formula; space group; theory; result; observed
GaSbO4; P2/c; a calculation of effective masses (r2SCAN on HSE06's structure, without spin-orbit coupling); "mean hole mass 4.09 mₑ; density-of-states mass of the electrons 0.24 mₑ; electron mass in the lightest direction 0.23 mₑ; electron mass in the heaviest direction 0.26 mₑ; electrons' distance to the next band at their edge 3.87 eV; density-of-states mass of the holes 8.68 mₑ"; -
BeZrN2; P3m1; r2SCAN, averaged at 300 K; mean hole mass 0.57 mₑ; -
Sr2YSbO6; Fm-3m; a calculation of effective masses (r2SCAN on HSE06's structure, without spin-orbit coupling); "mean hole mass 2.08 mₑ; density-of-states mass of the electrons 0.38 mₑ; electron mass in the lightest direction 0.39 mₑ; electron mass in the heaviest direction 0.39 mₑ; electrons' distance to the next band at their edge 0.94 eV; density-of-states mass of the holes 6.14 mₑ"; -
Ca2InTa3O10; P4/mmm; r2SCAN, averaged at 300 K; mean hole mass 1.74 mₑ; -
Ag3AuSe2; Cmme; a calculation of effective masses (r2SCAN on HSE06's structure, without spin-orbit coupling); "mean hole mass 0.43 mₑ; density-of-states mass of the electrons 0.30 mₑ; electron mass in the lightest direction 0.15 mₑ; electron mass in the heaviest direction 1.28 mₑ; electrons' distance to the next band at their edge 0.67 eV; density-of-states mass of the holes 0.54 mₑ"; -
Mn4Se3S; P-6m2; r2SCAN+rVV10, averaged at 300 K; mean hole mass 0.39 mₑ; -
CsLiMnS2; I-4m2; r2SCAN, averaged at 300 K; mean hole mass 1.38 mₑ; -
AlSiP3; Pnma; r2SCAN, averaged at 300 K; mean hole mass 0.47 mₑ; -
CuI; P4/nmm; r2SCAN+D4, averaged at 300 K; mean hole mass 0.80 mₑ; CuI (γ, F-43m): hole mass 1.4 m_e
Ag3InSe2I2; P-4m2; r2SCAN+rVV10, averaged at 300 K; mean hole mass 0.79 mₑ; -
LiZn3SbSe2; Imm2; a calculation of effective masses (r2SCAN on HSE06's structure, without spin-orbit coupling); "mean hole mass 0.39 mₑ; density-of-states mass of the electrons 0.11 mₑ; electron mass in the lightest direction 0.11 mₑ; electron mass in the heaviest direction 0.13 mₑ; electrons' distance to the next band at their edge 1.66 eV; density-of-states mass of the holes 1.37 mₑ"; -
BaZnInP2; R-3m; r2SCAN, averaged at 300 K; mean hole mass 0.274 mₑ; -